InAlSb2 (R3m), (11-20) surface, 9.0 Å film; r2SCAN (remark: doubtful: it includes the strain energy of another functional's geometry); surface energy per unit area: 0.51 J/m2
Be2AlGa3O8 (Pm); MACE-MPA-0 (machine-learned potential); bulk modulus B: 142 GPa
ordered Sc0.8In0.2N (C2/m); PBEsol; cell volume per atom: 11.4 Å^3/atom
Y3AlN4 (R-3m), Ge substituting for N (next to 6 Y), 1 in 16; PBE (remark: doubtful: it includes the strain energy of another functional's geometry); energy of substitution: 6.03 eV